First-principles data

formula; symmetry; case; theory; remark; result
cleavage of chlorine from surface-bound SiBrCl₃, with SiBrCl₂ and Cl both staying adsorbed, on tetragonal WSi₂(112) terminated by silicon; -; -; harmonic transition-state theory on RPBE//rev-vdW-DF2; a lower path, on which other bonds change too, may exist; "log10 kb (s⁻¹ per site, unit coverages) at 300 °C -6.7; reactive sticking coefficient at 300 °C (log10) -12.9"
gas-phase reaction NH3 + cyclo[NHSiH2NHSiH2] → NH2SiH2NHSiH2NH2; -; "second reactant: a molecular model of a silazane ring of two Si; surface modeled: silicon nitride"; transition-state theory with Eckart tunneling on ωB97M-V//ωB97X-D3(BJ); "not checked against measurements; a structure keeps a stray imaginary mode"; "base-10 logarithm of the limiting high-pressure rate constant k∞ in cm³ molecule⁻¹ s⁻¹ at 100 °C -22.6; base-10 logarithm of the limiting high-pressure rate constant k∞ in cm³ molecule⁻¹ s⁻¹ at 200 °C -20.7; base-10 logarithm of the limiting high-pressure rate constant k∞ in cm³ molecule⁻¹ s⁻¹ at 300 °C -19.4; base-10 logarithm of the limiting high-pressure rate constant k∞ in cm³ molecule⁻¹ s⁻¹ at 400 °C -18.4"
AlH₂(Me-amd)(ads) on Rh(111); -; Me-amd: N,N'-dimethylacetamidinate; RPBE//rev-vdW-DF2; "the same calculation in rev-vdW-DF2 missed its lab check on binding energies; a bond is so stretched that an adsorbate may be little more than its pieces; some starts fell apart, so it may be short-lived"; "adsorption free energy in the harmonic approximation at 200 °C and 10 Pa -1.34 eV; adsorption free energy in the harmonic approximation at 300 °C and 10 Pa -1.08 eV; adsorption free energy in the harmonic approximation at 400 °C and 10 Pa -0.83 eV"
an isolated pair of neutral Cs atoms; -; lowest electronic state found, relative to the separate atoms; scalar-relativistic PBE0; not checked against measurements; "E_int at R = 1.4 Å 97.65 eV; E_int at R = 1.5 Å 72.42 eV; E_int at R = 1.6 Å 54.18 eV; E_int at R = 1.8 Å 29.49 eV; E_int at R = 2 Å 16.16 eV; E_int at R = 2.2 Å 8.943 eV"
silicon; -; Ge substitutional complexed with a C interstitial defect (Ge_Si–Cᵢ), charge +1, spin 1/2, about Cs symmetry, nucleus: Si with 4 Si at 2.34 to 2.36 Å, 3.31 Å from the atom with the most spin, mean of 2 alike; r2SCAN on HSE06 geometries; sensitive to the k-mesh; atomic spin population (Voronoi partitioning) 0.037 electrons
I⁻ formation from gas-phase SiHI⁻ by neutral loss of SiH; -; -; ωB97M-V//ωB97X-D3(BJ); not checked against measurements; dissociation energy at 0 K 1.46 eV
α-cristobalite SiO2(101) with 4.9 single silanols per nm²; -; etch step (*O)3Si(CF3) + HF(g) + H2O(g) → (*O)2SiF(CF3) + *OH + H2O(g) (HF breaking the Si-O back bond, with H2O as the proton's relay), 1.63 nm² cell; HSE06-D3(BJ)//r2SCAN+rVV10; -; "calculated electronic band gap of the thin slab prior to the step, with surface states included 7.87 eV; HOMO level of the slab before the etch step (E_vac = 0) -9.34 eV; pre-reaction lowest unoccupied energy level of the slab with respect to vacuum -1.47 eV; calculated Eg (thin slab with surface states, after the step, any gaseous product desorbed) 7.45 eV; E_HOMO of the reacted slab (E_vac = 0, any gas product removed) -8.73 eV; vacuum-referenced energy of the slab's lowest unoccupied state after reaction and desorption of any volatile product -1.28 eV"
4H-silicon carbide; #186; substitutional Cd impurity at the Si site (CdSi), at the h site of Si, total magnetic moment 2 μ_B for q = 0 and 1 μ_B for q = -1; r2SCAN; such values missed their lab check; "full width at half maximum of the emission band at 0 K for electron capture at charge 0 0.29 eV; full width at half maximum of the emission band at 0 K for hole capture at charge -1 0.30 eV"
vacant N site near the boundary between Al₂O₃ and Al₀.₂₅Ga₀.₇₅N(0001); -; z = 1.5 Å into the Al₀.₂₅Ga₀.₇₅N from interface 1, Al₀.₂₅Ga₀.₇₅N Ga face (0001) against Al₂O₃, coordinated by 1 Al and 3 Ga; HSE06; one site in one model; "net spin magnetic moment in charge state -3 0.00 μ_B; shortest Al–Ga separation across the vacancy, charge state -3 2.58 Å"
barium-doped HfO₂ in the polar Pca2_1 phase, Ba on 3.12% of cation sites with compensating V_O on 1.56% of O sites; -; (001) film, +3% biaxial strain, Hf₃₁BaO₆₃ SQS cell, single domain, axis 1 = long axis, axis 3 ∥ P (fluorite reference); r2SCAN+rVV10; not checked against measurements; out-of-plane d33,f of a substrate-clamped film -11.18 pm/V
monoclinic polymorph of ZrO₂ (space group P21/c); -; coherent with the (011) plane of the polar phase at -2% biaxial strain, in its own most stable orientation; r2SCAN; not checked against measurements; "smallest of the three pseudocubic lattice parameters 5.164 Å; intermediate pseudocubic lattice constant 5.180 Å; longest pseudocubic lattice constant 5.419 Å"
the gas-phase ion-pair formation e⁻ + TaO(NH2)3 → TaO(NH2)2⁺ + NH2⁻ + e⁻; -; -; B2GP-PLYP-D3(BJ)//ωB97X-D3(BJ); not checked against measurements; Eth (thermochemical, 0 K) 10.84 eV
amorphous Si₃N₄ with surface densities of 4.3 NH₂ and 4.3 NH per nm²; -; reaction N-H* + AlH3(NMe3) → N-AlH2(NMe3)* + H2 (AlH3(NMe3) = trihydrido(trimethylamine)aluminium), 1.16 nm² surface unit cell, gas-phase pressure of 10 Pa; transition-state theory on rev-vdW-DF2//r2SCAN+rVV10; "this method missed its lab check on sticking probabilities; its edge-sharing tetrahedra may be unusually reactive; one patch of a glass that a learned potential made; the slab has a lower form; with estimated vibrations"; log10 of the first-order rate constant for reaction of the adsorbed species, in s⁻¹, at 250 °C 2.2
N₂H₄(a) → NH₂NH(a) + H(a) on the Cu(111) facet; -; -; harmonic transition-state theory on RPBE//rev-vdW-DF2; -; "log₁₀ of the forward rate constant kf (s⁻¹) at 200 °C -2.0; log₁₀ of the forward rate constant kf (s⁻¹) at 300 °C 0.4; log₁₀ of the forward rate constant kf (s⁻¹) at 400 °C 2.2; log10 kb (s⁻¹ per site, unit coverages) at 300 °C 4.6; reactive sticking coefficient at 300 °C (log10) -14.1"
F-loss channel forming ClO⁻ in DEA to gaseous ClOF; -; -; r2SCAN-D4//ωB97X-D3(BJ); not checked against measurements; Eth (thermochemical, 0 K) -0.37 eV
amorphous InGaZnO4; -; 24 Zn atoms, defect-free, quenched sample 7; HSE06 on r2SCAN geometries; "such values missed their lab check; a learned potential made the glass"; "mean absolute ⁶⁷Zn quadrupolar coupling constant C_Q over all sites 21.7 MHz; average absolute nuclear quadrupole coupling constant (C_Q) of ⁶⁷Zn for the 17 sites with 4-fold oxygen coordination 22.3 MHz; average absolute nuclear quadrupole coupling constant (C_Q) of ⁶⁷Zn for the 5 sites with 5-fold oxygen coordination 20.2 MHz"